DFT results

* GaN, complex formed by Sn replacing Ga and the Ga vacancy, charge -1, spin 1/2, about C1 symmetry, nucleus: Ga with 4 N at 1.92 to 1.96 Å, 1.92 Å from the atom with the most spin, the lower in isotropic coupling's size of 2 such: PBEsol on HSE06 geometries nuclear quadrupole coupling constant (NQCC) of gallium-69 13.1 MHz, site spin magnetisation (Voronoi-cell integration) -0.002 electrons